{"compound": "Co3NiSi8", "space_group": "P4/mmm", "system": "Al substitutional on Co (site 1 of 2), 1 in 12", "method": "SevenNet-l3i5 (machine-learned potential)", "substitution energy [eV]": 2.6}
{"compound": "alpha-GeSe", "system": "C substitutional on Se, 1 in 16", "method": "LAK", "remark": "doubtful: it includes the strain energy of another functional's geometry", "substitution energy [eV]": 3.6}
{"compound": "Ti5V7", "space_group": "P-3m1", "system": "Ta substitutional on Ti (next to 6 V), 1 in 15", "method": "HSE06", "remark": "doubtful: the cells may differ in a second way, such as a distortion that only some of them made, so their differences needn't come from the stated change", "substitution energy [eV]": -0.5}
{"compound": "Cd2GeAs4", "space_group": "Pnma", "system": "Mn substitutional on Ge, 1 in 4", "method": "PET-OMat-S (machine-learned potential)", "substitution energy [eV]": 1.0}